Formula, Case, Theory, Remark, O 1s core-level binding energy shift relative to the O average in the defect-free film [eV]
amorphous InGaZnO4 of low density (4.75 g/cm³), "O atom (of a hydroxyl; neighbours Zn at 2.21 Å (which has 4 O), In at 2.26 Å (6 O), In at 2.43 Å (6 O); H at 0.973 Å; 0.97 Å from the defect) at interstitial H (charge +1; as a hydroxyl; nearest metals Zn at 2.6 Å, In at 2.6 Å, In at 2.7 Å, Ga at 3.3 Å and Ga at 3.6 Å)", HSE06 ΔSCF on r²SCAN geometries, "a learned potential made the glass; includes a lasting rearrangement of the glass; without the cell's charged background, about 0.2 eV higher per unit of positive charge", 1.61